We ran LDA on the neutral point defect H_i in Ni3Co3Fe2 [P-4m2] (32-atom cell) and found that its spin polarization around the Fermi energy is -26.99 %, its total spin magnetic moment of the cell is 45.06 μ_B and its largest single-site spin moment (m_max) is 2.567 μ_B.
When the AlFeF5 (100) surface [Immm] (3.6 Å film) is calculated with PBE (remark: doubtful: it includes the strain energy of another functional's geometry), the E_surf is 0.51 J m⁻².
We ran PW91 on Zr substituting for Hf (site 2 of 2) in Hf2MoWO10 [Cm] (1 in 4) (remark: doubtful: the average over energy may be far from the value at the Fermi level itself, and can even change the other way) and found that its density of states N(E) averaged over approximately E_F ± 0.4 eV is 0.027 states/eV per atom.
We ran r2SCAN+D3(BJ) on BiSbSeTe2 [R3m] and found that its calculated electronic band gap is 0.37 eV.
When Sn2NiCu3Ag2 [Amm2] is calculated with LDA, the density of states N(E) averaged over approximately E_F ± 0.4 eV is 0.387 states/eV per atom.
We ran PBE on the ferroelectric orthorhombic HfO2 (100) surface (10.4 Å film) (remark: doubtful: it includes the strain energy of another functional's geometry) and found that its E_surf is 1.19 J m⁻².
We ran r2SCAN on orthorhombic InLiSe2 and found that its enthalpy of formation is -1.06 eV per atom.
When MnP-type NiGe is calculated with PBEsol (remark: doubtful: it includes the strain energy of another functional's geometry), the enthalpy of formation is -0.30 eV per atom.